Relaxed structures from a DFT study of the recoil ejection of HF from the surface of α-cristobalite SiO2(101) with 4.9 single silanols per nm², then modified (added HF: 3.7 per nm²)

They can include metastable forms, forms that only their symmetry keeps from distorting, and reference structures, such as a clean host or a free molecule. Many lattices were held, and may come from another functional. Learned potentials proposed many of the starting structures, and made any amorphous part.

A slab (6 F, 22 H, 64 O and 32 Si atoms), relaxed in r2SCAN with the first 40 atoms held:
124
Lattice="12.8567 0 0 -2.0524 12.6918 0 0 0 23.7" pbc="T T F"
H 7.08 2.814 2
H 3.353 5.987 2
H -0.375 9.16 2
H 8.755 12.333 2
H 1.73 0.184 2.474
H 10.859 3.357 2.474
H 7.132 6.53 2.474
H 3.405 9.703 2.474
O 5.86 1.102 3.332
O 2.133 4.275 3.332
O 11.262 7.448 3.332
O 7.535 10.621 3.332
Si 6.589 2.542 3.355
Si 2.862 5.715 3.355
Si -0.866 8.888 3.355
Si 8.264 12.061 3.355
Si 2.254 0.295 3.843
O 9.267 0.518 3.773
Si 11.383 3.467 3.843
O 5.539 3.691 3.773
Si 7.656 6.64 3.843
O 1.812 6.864 3.773
Si 3.929 9.813 3.843
O 10.941 10.037 3.773
O 0 2.816 3.898
O 9.129 5.989 3.898
O 5.402 9.162 3.898
O 1.675 12.335 3.898
Si 5.232 0.017 4.345
O 2.383 1.84 4.29
Si 1.505 3.19 4.345
O 11.512 5.013 4.29
Si 10.634 6.363 4.345
O 7.785 8.186 4.29
Si 6.907 9.536 4.345
O 4.058 11.358 4.29
O 7.806 2.577 4.414
O 4.078 5.75 4.414
O 0.351 8.923 4.414
O 9.481 12.096 4.414
Si 9.106 1.72 4.845
Si 1.647 8.065 4.847
Si 10.778 11.237 4.845
O 10.405 2.679 4.863
Si 5.381 4.895 4.852
O 6.681 5.852 4.861
O 2.952 9.019 4.864
O -0.776 12.193 4.864
O 10.666 6.996 5.834
O 6.91 10.144 5.848
O 5.236 0.613 5.852
O 1.516 3.79 5.85
O 8.929 1.128 6.334
O 1.435 7.47 6.332
O 10.574 10.624 6.323
O 5.232 4.324 6.354
Si 0.977 3.517 7.348
O 9.377 5.272 7.297
Si 10.111 6.708 7.317
Si 6.362 9.863 7.34
Si 4.695 0.346 7.35
O 0.237 2.093 7.393
O 5.607 8.444 7.357
O 1.894 11.616 7.398
Si 9.555 1.272 7.82
O 3.669 1.516 7.785
O -0.059 4.684 7.774
Si 2.057 7.617 7.818
O 9.065 7.854 7.758
Si -1.652 10.777 7.804
O 5.333 11.023 7.794
O 11.013 0.608 7.916
Si 5.81 4.486 7.862
O 3.514 6.939 7.883
O -0.197 10.095 7.88
O 7.28 3.827 7.98
O 9.689 2.83 8.23
O 2.213 9.162 8.246
O -1.489 12.323 8.213
Si 8.809 4.166 8.322
O 5.929 6.032 8.297
O 5.928 0.404 8.4
Si 12.519 0.962 8.406
O 2.198 3.579 8.407
O 11.314 6.741 8.395
Si 4.996 7.349 8.389
O 7.586 9.904 8.4
Si 1.291 10.484 8.393
O 8.558 0.494 8.818
Si 3.514 2.751 8.806
O 4.803 3.691 8.831
Si -0.226 5.912 8.8
O 1.067 6.854 8.845
Si 8.909 9.083 8.788
O 10.206 10.02 8.83
Si 5.195 12.274 8.795
F 8.982 4.791 9.773
O 5.025 7.874 9.911
O 1.352 10.91 9.942
O -0.211 1.362 9.952
F 3.331 2.192 10.28
F -0.453 5.345 10.266
H 4.355 8.509 10.33
F 8.71 8.503 10.256
F 5.02 11.752 10.289
H 0.716 11.559 10.384
H 12.012 1.979 10.467
H 1.075 0.31 10.786
H 2.656 9.9 10.797
H 6.141 7.145 11.008
H 11.306 3.832 11.118
O 8.471 2.47 11.244
O 3.488 9.524 11.153
O -0.166 12.609 11.171
H 2.453 0.682 11.336
H 10.145 2.777 11.284
O 11.127 2.897 11.28
H 7.797 3.183 11.315
F 6.556 4.3 11.266
H 7.676 7.048 11.26
H 4.056 10.295 11.287
H 6.704 5.294 11.382
O 6.828 6.677 11.539
H 8.115 1.709 11.715
